Computed values

Task: estimate the DFT-r2SCAN result for an In atom (bonded to 6 O; 3.63 Å from the defect) at an O vacancy (charge 0; the missing O was bonded to 1 In and 2 Ga; nearest metals Ga at 1.2 Å, In at 2.2 Å, Ga at 2.6 Å, Ga at 2.8 Å and Ga at 3.5 Å) in amorphous InGaO_x (In/Ga = 1/2) (remark: not checked against measurements; a learned potential made the glass; with the core hole its sign may differ).
Answer: initial-state In 1s binding energy relative to the average for indium in the defect-free film -0.16 eV and defect-induced initial-state shift in the In 1s binding energy of the same atom -0.14 eV